HSE06@PBE predicts that HfGeO₄ (hafnium germanate) (Cmmm) has a calculated VBM–CBM gap of 3.42 eV.
PBE+D3(BJ) predicts that W2Nb2SSe7 (P3m1) (remark: doubtful) has an electronic density of states near the Fermi level (within about 0.4 eV) of 0.387 states/eV per atom.
PBE predicts that AgInTe2 (R3m) has an electronic density of states near the Fermi level (within about 0.2 eV) of 0.193 states/eV per atom and an average Fermi velocity of 3.090 10⁵ m/s.
LAK predicts that W₄MoN₅ (Cm) (at 8 GPa) has a calculated VBM–CBM gap of 0.00 eV.